Calculated properties

Crystal & System & Theory & Remark & Result \\
\hline
gaseous WI2 & name: tungsten diiodide & ωB97M-V//ωB97X-D3(BJ) & - & contribution of tungsten 5d atomic orbitals to the molecular orbital that loses an electron on vertical ionization 62 %; contribution of iodine 5p atomic orbitals to the molecular orbital that loses an electron on vertical ionization 37 %; root-mean-square radius of the orbital emptied on vertical ionisation 2.0 angstrom \\
gaseous WOBr2 & name: dibromooxotungsten & ωB97M-V//ωB97X-D3(BJ) & a ground state's spin is unsure & contribution of tungsten 5d atomic orbitals to the molecular orbital that loses an electron on vertical ionization 67 %; contribution of bromine 4p atomic orbitals to the molecular orbital that loses an electron on vertical ionization 31 %; root-mean-square radius of the orbital emptied on vertical ionisation 1.8 angstrom \\
gaseous WCl5(C2H4) & name: pentachloro(ethylene)tungsten & ωB97M-V//ωB97X-D3(BJ) & - & contribution of tungsten 5d atomic orbitals to the molecular orbital that loses an electron on vertical ionization 61 %; contribution of chlorine 3p atomic orbitals to the molecular orbital that loses an electron on vertical ionization 35 %; root-mean-square radius of the orbital emptied on vertical ionisation 1.8 angstrom \\
gaseous WCl(NH2) & name: amidochlorotungsten & ωB97M-V//ωB97X-D3(BJ) & a ground state's spin is unsure & contribution of tungsten 5d atomic orbitals to the molecular orbital that loses an electron on vertical ionization 78 %; contribution of chlorine 3p atomic orbitals to the molecular orbital that loses an electron on vertical ionization 16 %; root-mean-square radius of the orbital emptied on vertical ionisation 1.5 angstrom \\
gaseous WI3 & name: tungsten triiodide & ωB97M-V//ωB97X-D3(BJ) & - & contribution of tungsten 5d atomic orbitals to the molecular orbital that loses an electron on vertical ionization 67 %; contribution of iodine 5p atomic orbitals to the molecular orbital that loses an electron on vertical ionization 31 %; root-mean-square radius of the orbital emptied on vertical ionisation 1.9 angstrom \\
gaseous WOI2 & name: diiodooxotungsten & ωB97M-V//ωB97X-D3(BJ) & - & contribution of tungsten 5d atomic orbitals to the molecular orbital that loses an electron on vertical ionization 59 %; contribution of iodine 5p atomic orbitals to the molecular orbital that loses an electron on vertical ionization 39 %; root-mean-square radius of the orbital emptied on vertical ionisation 2.0 angstrom \\
gaseous WOS & name: oxosulfidotungsten & ωB97M-V//ωB97X-D3(BJ) & a ground state's spin is unsure; spin-contaminated & contribution of tungsten 5d atomic orbitals to the molecular orbital that loses an electron on vertical ionization 53 %; contribution of tungsten 6s atomic orbitals to the molecular orbital that loses an electron on vertical ionization 36 %; fraction of the vertically ionized orbital outside the occupied free-atom shells 5 %; root-mean-square radius of the orbital emptied on vertical ionisation 1.5 angstrom \\
gaseous WH2F & name: fluorodihydridotungsten & ωB97M-V//ωB97X-D3(BJ) & - & contribution of tungsten 5d atomic orbitals to the molecular orbital that loses an electron on vertical ionization 83 %; contribution of fluorine 2p atomic orbitals to the molecular orbital that loses an electron on vertical ionization 9 %; fraction of the vertically ionized orbital outside the occupied free-atom shells 5 %; root-mean-square radius of the orbital emptied on vertical ionisation 1.3 angstrom \\